First-principles data

TaSiC2 in R3m; PBEsol; density of states within about 0.2 eV of the Fermi level: 0.387 states/eV per atom; mean Fermi velocity: 3.724 10⁵ m/s
SnOsMn in P63/mmc; r2SCAN (remark: doubtful: it includes the strain energy of another functional's geometry); formation energy: 0.21 eV per atom